{"formula": "Sb3S2", "sg": "R-3m", "xc": "r2SCAN", "volume [Å³ per atom]": 26.4}
{"formula": "Zr2N", "sg": "P4_2/mnm", "xc": "PBEsol", "volume [Å³ per atom]": 15.7}